First-principles data

rev-vdW-DF2 gives Mo4S5SeTe2 (space group P3m1) (remark: doubtful: it includes the strain energy of another functional's geometry) a formation enthalpy of -0.74 eV/atom.

PBEsol predicts that Zn4S2SeTe (space group P3m1, trigonal) (P3m1 order with 30% unlike pairs) has a formation enthalpy of -0.62 eV/atom.

PBE+rVV10L predicts that ZrTiSi2 (space group Pmn2_1, orthorhombic) (remark: doubtful: it includes the strain energy of another functional's geometry) has a formation enthalpy of -0.87 eV/atom.

PBEsol gives manganese(II) chromite (space group Fd-3m, cubic) a formation enthalpy of -1.84 eV/atom.